Simulation summary

compound & symmetry & method & remark & result \\
\hline
Au3 Cu2 & R-3m & MACE-MPA-0 (machine-learned potential) & - & ΔH_f 0.04 eV per atom \\
NaCaLaBr6 & P3 & PET-MAD-S 1.6 (machine-learned potential) & without LO-TO splitting & highest optical phonon frequency at Γ 155 1/cm \\
Cu1 In2 Mn1 S4 & Pmm2 & OFR2 & - & density of electronic states g(E) within roughly 0.4 eV on either side of the Fermi level 0.388 states/eV per atom; spin polarization P close to the Fermi level -61.49 %; maximum local spin moment 3.968 μ_B \\
Co3 Mn5 Nb3 Zn1 & P3m1 & HSE06 hybrid DFT & - & net magnetic moment μ 0.92 μB per atom \\